Calculated properties

| Crystal | Space group | System | Method | Remark | Electron affinity [eV] |
|---|---|---|---|---|---|
| GdAlO3 perovskite | Pnma | (100) surface, 10.6 Å film | HSE12s | - | 2.39 |
| Ge2Si(101) slab | I41/amd | 11.6 Å film, hydrogen-capped | LDA | - | 3.62 |
| SrCl4 | P-1 | (100) surface, 20.3 Å film | TASK | - | 4.66 |
| LaO2 | C2/m | (010) surface, 10.2 Å film | r²SCAN | - | 0.73 |
| CsVI3 | P63/mmc | (10-10) surface, 13.8 Å film | HSE12 | not the ground state | 1.38 |
| Sn2PtS4Se2 | - | neutral S vacancy (site 2 of 4) in a sheet, 27-atom cell | HSE12 | doubtful | 4.46 |
| Ge4Se3Te | P21/m | sheet, 1 layer | rev-vdW-DF2 | - | 3.58 |
| In2SnTeO8(010) slab | Cmmm | 10.5 Å film | LDA | - | 6.61 |
| SrSbAsO6(11-20) slab | P312 | 10.2 Å film | GGA-PBEsol | - | 4.81 |
| 1T-HfS2 | P-3m1 | ultrathin sheet, 3 layers | rev-vdW-DF2 | - | 5.39 |
| NbS2Br2 | C2/m | ultrathin sheet, 1 layer | LDA | - | 4.22 |
| Hf2Pt2S3Se5 | Cm | ultrathin sheet, 2 layers | HSE06+D3 | doubtful | 4.71 |
| BeHgZnTe3(010) slab | Imm2 | 8.5 Å film | HSE | - | 3.41 |
| ScCuOS | P4/nmm | (101) surface, 16.5 Å film | HSE | - | 2.75 |
| Rb4HfTe4(110) slab | I-42m | 20.9 Å film | GGA-PBEsol | - | 1.99 |
| Ag2In2GeO6(010) slab | C2/m | 9.5 Å film | LDA | - | 4.70 |